Computed values

We ran DFT (PBEsol) on a (010) slab of monoclinic Rb₂P₂MnS₆ [P2₁/c] (18.3 Å thick layer) and found that its electron affinity is 3.07 eV.

We ran r2SCAN+rVV10 on a (100) slab of monoclinic Co-Ag-Cu compound CoAg₃Cu₂ [C2/m] (12.3 Å thick layer) (remark: doubtful: it includes the strain energy of another functional's geometry) and found that its surface energy is 1.59 J/m2.

When RuCu3Ni5 [Imm2] is calculated with DFT (PBEsol), the net moment is 0.39 μB/atom.

When the (100) surface of Rb2PdH4 [P42/mnm] (11.6 Å film) is calculated with HSE06 hybrid DFT, the surface energy is 0.18 J/m2.

When rhombohedral CdAl₄As₄Se [R3m] is calculated with DFT-LDA, the mean electron mass is 0.10 m_e.

We ran r2SCAN meta-GGA on a Nb_Ti center in tetragonal Ti-V-Ru compound TiVRu [I4mm] (substituted fraction x = 1/9) and found that its substitution energy is 0.54 eV.

We ran WC on a (110) slab of Heusler ScCu₂Ga [Fm3̄m] (4.3 Å thick layer) and found that its work function is 3.26 eV.

We ran BEEF-vdW on a thin film exposing the (110) face of ordered Sr₀.₅Ca₀.₅Ag (film thickness ~11 Å) and found that its work function is 2.86 eV.

When Si substituting for B in Ga3Al2BAs6 [C2] (25% Si) is calculated with r2SCAN meta-GGA, the lattice constant a is 5.572 Å, the lattice constant b is 16.63 Å, the lattice constant c is 5.572 Å, the mean distance from the doped site to its 4 nearest neighbours is 2.393 Å and the change in volume per atom is 1.997 %.

When a neutral V_Zn center (site 2 of 3) in orthorhombic strontium zinc silicide (Sr₄Zn₃Si) [Pmm2] (32-atom supercell, elemental reference states) is calculated with HSE06 hybrid DFT (remark: doubtful: it includes the strain energy of another functional's geometry), the defect formation energy is 1.02 eV.

When a (010) slab of tetragonal ordered PbS₀.₂Se₀.₄Te₀.₄ [I4mm] (9.3 Å thick layer) is calculated with DFT (PBEsol), the calculated band gap is 0.61 eV.

When the (11-20) surface of Ba2PdCuP2 [P-6m2] (8.3 Å film) is calculated with r2SCAN meta-GGA, the work function is 3.04 eV.

We ran r2SCAN-L on a Cl_Br center (4-fold site) in orthorhombic CsPbBr₃ (caesium lead bromide) [Cmcm] (substituted fraction x = 1/18) (remark: doubtful: it includes the strain energy of another functional's geometry) and found that its substitution energy is -0.26 eV.

When the (110) surface of Na2AgCl3 [I4/mmm] (11.1 Å film) is calculated with LAK, the electron affinity is 2.62 eV.

We ran r2SCAN meta-GGA on a (112̄0) slab of rhombohedral lanthanum scandium selenide (LaScSe₂) [R3̄m] (4.0 Å thick layer) and found that its mean distance to the nearest neighbour is 2.670 Å, its distance between the film's outermost nuclei is 2.412 Å and its shortest distance between two atoms is 2.586 Å.

When a neutral Te-on-Ge antisite in Ba2GeTe2F2 [P-4m2] (28-atom cell, from the pure elements) is calculated with SevenNet-0 (machine-learned potential), the defect formation energy is 0.29 eV.

We ran DFT (PBEsol) on BaSc2As2 [I4/mmm] and found that its volume is 25.8 Å³/atom.

We ran PET-OMat-S (machine-learned potential) on orthorhombic cesium mercury gallium telluride (CsHg₂GaTe₄) [I222] and found that its shear modulus (Hill average) is 5.04 GPa, its Young's modulus (Hill average) is 12.77 GPa, its Poisson's ratio (Hill average) is 0.266, its longitudinal speed of sound in a polycrystal is 1.701 km/s, its transverse speed of sound in a polycrystal is 0.960 km/s and its elastic Debye temperature is 91.26 K.

We ran DFT (PBEsol) on a neutral Cr-on-Zn antisite in CrCo2Zn2 [I4/mmm] (25-atom cell) and found that its density of states within about 0.4 eV of the Fermi level is 0.847 states/eV per atom, its spin polarisation near the Fermi level is 6.22 %, its net spin moment of the cell is 2.714 μB and its largest spin moment on one atom is 2.288 μB.

When cubic Li-Nb-Ir-Al compound LiNbIrAl [F4̄3m] is calculated with r2SCAN+SOC (remark: doubtful: the gap is so narrow that the bands may be inverted), the mean electron mass is 0.26 m_e.

We ran PET-MAD-S 1.6 (machine-learned potential) on Si3C2Ge [Pmn21] and found that its bulk modulus is 152 GPa.

We ran DFT (PBEsol) on a (112̄0) slab of rhombohedral KAcSeTe [R3m] (7.0 Å thick layer) and found that its ionization energy is 4.07 eV.

When cubic V-Al compound VAl₁₂ [Im3̄] is calculated with DFT (PBEsol), the density of states within about 0.4 eV of the Fermi level is 0.532 states/eV per atom, the shear modulus (Hill average) is 35.98 GPa, the Young's modulus (Hill average) is 95.08 GPa, the elastic constant C11 is 139.7 GPa, the elastic constant C12 is 63.09 GPa and the elastic constant C44 is 34.50 GPa.

When the (110) surface of Ni2Ge3O8 [C2/m] (14.6 Å film) is calculated with r2SCAN meta-GGA, the net moment is 0.31 μB/atom.

When a (110) slab of tetragonal Mg-V-Ru compound MgVRu₂ [P4/mmm] (8.4 Å thick layer) is calculated with r2SCAN+rVV10, the density of states within about 0.2 eV of the Fermi level is 0.760 states/eV per atom.

We ran DFT (PBEsol) on trigonal cerium titanium oxide (CeTi₂O₆) [P3̄1m] and found that its bulk modulus is 178 GPa.

We ran r2SCAN meta-GGA on a Cu_Ge center in hexagonal titanium germanide (Ti₅Ge₃) [P6₃/mcm] (substituted fraction x = 1/12) and found that its substitution energy is 1.98 eV.

We ran HSE06 hybrid DFT on a Tl_Al center in delafossite copper(I) aluminate [R3̄m] (substituted fraction x = 1/16) (remark: doubtful: it includes the strain energy of another functional's geometry) and found that its substitution energy is 8.26 eV.

We ran DFT (PBEsol) on rhombohedral La-Au-Ag-Ga compound La₄AuAg₂Ga [R3̄m] and found that its bulk modulus is 62 GPa.

We ran ωB97X on cubic calcium lead selenide (CaPb₁₅Se₁₆) [Im3̄m] and found that its calculated widest gap near the Fermi level is 4.486 eV and its calculated gap between filled and empty levels is 4.486 eV.

When a Hf_W center in tetragonal W₂B (tungsten hemiboride) [I4/mcm] (substituted fraction x = 1/16) is calculated with HSE06 hybrid DFT, the density of states within about 0.4 eV of the Fermi level is 0.392 states/eV per atom.

When triclinic ordered Hf₀.₅Zr₀.₅S₀.₇₅Se₁.₂₅ [P1] is calculated with r2SCAN+D3(BJ), the lattice constant a is 3.722 Å, the lattice constant b is 6.451 Å and the lattice constant c is 12.71 Å.